Computed values

| Compound | Symmetry | Case | Theory | Remark | Result |
|---|---|---|---|---|---|
| MgZrOs2 | Fm-3m | - | r2SCAN+rVV10, from the optical spectrum | - | plasma energy of the free electrons 5.84 eV |
| Rb2Cd2TeO6 | C2/m | - | r2SCAN | - | density-of-states mass of the electrons 0.38 mₑ; electron mass in the lightest direction 0.34 mₑ; electron mass in the heaviest direction 0.50 mₑ; electrons' distance to the next band at their edge 3.49 eV; density-of-states mass of the holes 12.98 mₑ; hole mass in the lightest direction 3.77 mₑ |
| Nb12AlGe2Sb | No. 202 | - | PBEsol | - | volume 17.1 Å³ per atom |
| RbBr3 | R-3m | - | r2SCAN | - | electronic permittivity by r2SCAN 3.73 |
| LiBiTe2 | R-3m | - | HSE06 | - | volume 29.3 Å³ per atom |
| antifluorite K2Se | - | - | r2SCAN with independent particles and HSE06's gap, where absorption reaches 1 per μm | by direct transitions alone, 0.12 eV above the indirect gap | photon energy at which absorption reaches 1 per μm 3.13 eV |
| Li4FeN2 | No. 12 | - | r2SCAN | - | volume 10.3 Å³ per atom |
| KSeO2F | No. 7 | - | r2SCAN | - | volume 17.5 Å³ per atom |
| TaNi2 | No. 139 | - | r2SCAN | - | phonon-limited resistivity at 300 K along the best direction 17.17 μΩ cm; ratio of the highest to the lowest resistivity by direction 1.21; phonon-limited resistivity at 77 K by Ziman's formula in r2SCAN 2.85 μΩ cm; rise of the phonon-limited resistivity with temperature at 300 K in r2SCAN 0.36 % per K; Drude lifetime of the electrons at 300 K in r2SCAN 14.7 fs; plasma energy in r2SCAN 4.27 eV |
| Tm4RhHg3 | No. 123 | - | PBEsol, Reuss's bound at 300 K | - | Reuss bulk modulus at 300 K by PBEsol 85.5 GPa |
| TaFeAs | F-43m | - | r2SCAN | - | magnetic moment 0.00 μB per atom |
| Ge2ICl3 | No. 8 | - | r2SCAN+rVV10 with independent particles and HSE06's gap, at long wavelengths | - | long-wave birefringence by independent particles 0.515; long-wave refractive index by independent particles 2.15 |
| CaMg2Bi2 | P-3m1 | - | r2SCAN+rVV10 | without LO-TO splitting | highest zone-center phonon 242 cm⁻¹ |
| LiScRuSn | No. 216 | - | PBE | - | volume 17.0 Å³ per atom |
| RuPtBe2 | No. 225 | - | PBEsol | - | magnetic moment 0.00 μB per atom |
| KHoS2 | No. 194 | temperature: 300, carriers: holes, doping: 19 | AMSET in r2SCAN with spin-orbit coupling | - | mobility of holes at 300 K by AMSET 14 cm²/(V s); Seebeck coefficient with 10¹⁹ holes per cm³ at 300 K by AMSET 332 μV/K |